DFT results

compound & symmetry & theory & remark & formation energy from the elements [eV/atom] \\
\hline
Y3Sc3InN7 & R3m & SCAN & doubtful: it includes the strain energy of another functional's geometry & -1.8 \\